| compound | method | remark | result |
|---|---|---|---|
| crystal of GeO2 grown under hydrogen at 10^−1 bar, anion share 1 and a temperature of 800 °C, with gallium doping of 10^15 per cm³ | VASP (PBEsol with hybrid band edges) | hydrogen from H2 or its compound with the anion, whichever gives it the lower chemical potential | Fermi energy at 300 K 3.36 eV; acceptor level above the valence band maximum 0.178 eV; compensating charge density (log10 of the value in cm⁻³) 15; log10 concentration at the solubility limit (at./cm³) 17.96; dopant supersaturation -1.25 eV |
| magnesium-doped GaN with a dopant concentration of 10^16.5 cm⁻³, annealed at 650 °C after growth at 1050 °C, an anion share of 1 and a hydrogen partial pressure of 10^0 bar | Our DFT code (r²SCAN) | hydrogen from H2 or its compound with the anion, whichever gives it the lower chemical potential | Fermi energy at 300 K 0.230 eV; acceptor level above the valence band maximum 0.218 eV |